Pca2_1 HfO₂ (100) slab in vacuum (6 cation layers), polar along c, each face carrying 2 NH₃ per 25 Å² surface cell
functional: HSE06 on r²SCAN+rVV10 geometries
remark: not checked against measurements
energy of the uncleaved crystal above the bulk monoclinic phase (space group P21/c): 72.4 meV per cation